DFT results

clean Pt(111), O atom (bonded to O, and to Pt of the surface) of intact adsorbed O2, surface coverage 0.94 nm⁻² by RPBE ΔSCF on r²SCAN+rVV10 geometries (remark: not checked against measurements) -> shift in O 1s core ionisation energy (binding energy plus adsorbate-free surface work function) relative to oxygen attached to 2 H in H2O gas -3.72 eV
cubic ZnTe, vacancy on the Zn sublattice neighboring Al incorporated on the Zn sublattice, charge state -1, Cs symmetry by HSE06 at r²SCAN's lattice -> mean Al–Te distance over 4 neighbors of the defect Al atom in a 64-site cell with one k-point 2.636 Å